Computed values

Calculations on a Zn atom (neighbours O at 1.98, 2.03, 2.04 and 2.14 Å; H at 1.71 Å; nearest metal Ga at 2.84 Å; 1.71 Å from the defect) at interstitial H (charge -1; as H on metal; nearest metals Zn at 1.7 Å, Ga at 1.8 Å, Zn at 2.7 Å, Ga at 2.9 Å and Zn at 3.0 Å) in amorphous InGaZnO4 with r2SCAN (remark: such values missed their lab check; a learned potential made the glass; usually not the lowest form at this charge) yield a nuclear quadrupole coupling constant C_Q of ⁶⁷Zn of -13.9 MHz and a η (EFG) of 0.80.